WCrP2 [Pmc21] / r²SCAN / DOS at E_F with SOC: 0.49 per eV per atom / atomization energy per atom with SOC: 4.89 eV/atom
WCoPt14 [P4/mmm] / r²SCAN / DOS at E_F with SOC: 0.95 per eV per atom / atomization energy per atom with SOC: 5.39 eV/atom